DFT results

alpha-NaFeO2-type SrHfN2 (R-3m); r2SCAN; enthalpy of formation: -1.6 eV atom⁻¹